DFT (r2SCAN) gives MnSi$_2$ (space group #139) (wavelength: 633, thickness: 10) a ratio of the two largest principal plasma energies (smaller/larger) of 0.80, a spectral reflectance at 633 nm of 46 %, a localised surface plasmon Q factor (−ε$_1$/ε$_2$) for 633 nm light of 0.00, a L* of 74, a color coordinate a* of -1 and a yellowness (b*) of 3.